Simulation summary

We ran r2SCAN+SOC on monoclinic Y₄AlSiO₈N (P2₁/c) and found that its VB spin splitting is 0.00 meV, its linear-in-k valence-band spin-splitting parameter is 0.00 eV Å, its conduction-electron spin splitting is 0.00 meV and its spin-splitting parameter α of the conduction band is 0.00 eV Å.

We ran r2SCAN+SOC on monoclinic C₄H₅CdN₃O₆ (P2₁/c) and found that its VB spin splitting is 0.00 meV, its linear-in-k valence-band spin-splitting parameter is 0.00 eV Å, its conduction-electron spin splitting is 0.00 meV and its spin-splitting parameter α of the conduction band is 0.00 eV Å.

When monoclinic Rb₃KAg₂P₂ (Pm) is calculated with r2SCAN+SOC, the VB spin splitting is 0.00 meV, the conduction-electron spin splitting is 0.00 meV and the spin-splitting parameter α of the conduction band is 0.07 eV Å.

When monoclinic Rb₂Ag₂BaCl₆ (C2/m) is calculated with r2SCAN+SOC, the VB spin splitting is 0.00 meV, the linear-in-k valence-band spin-splitting parameter is 0.00 eV Å, the conduction-electron spin splitting is 0.00 meV and the spin-splitting parameter α of the conduction band is 0.00 eV Å.

When monoclinic C₁₂H₈Br₂N₂O₂Ru (Pc) is calculated with r2SCAN+SOC, the VB spin splitting is 5 meV, the linear-in-k valence-band spin-splitting parameter is 0.07 eV Å and the conduction-electron spin splitting is 0.00 meV.

We ran r2SCAN+SOC on monoclinic Cs₄ThO₄ (C2/m) and found that its VB spin splitting is 0.00 meV, its linear-in-k valence-band spin-splitting parameter is 0.00 eV Å, its conduction-electron spin splitting is 0.00 meV and its spin-splitting parameter α of the conduction band is 0.00 eV Å.

We ran r2SCAN+SOC on Y2Pt2O7 (Fd-3m) and found that its VB spin splitting is 0.00 meV, its linear-in-k valence-band spin-splitting parameter is 0.00 eV Å, its conduction-electron spin splitting is 0.00 meV and its spin-splitting parameter α of the conduction band is 0.00 eV Å.

We ran r2SCAN+SOC on triclinic La₄Hf₃O₁₂ (P1̄) and found that its VB spin splitting is 0.00 meV, its linear-in-k valence-band spin-splitting parameter is 0.00 eV Å, its conduction-electron spin splitting is 0.00 meV and its spin-splitting parameter α of the conduction band is 0.00 eV Å.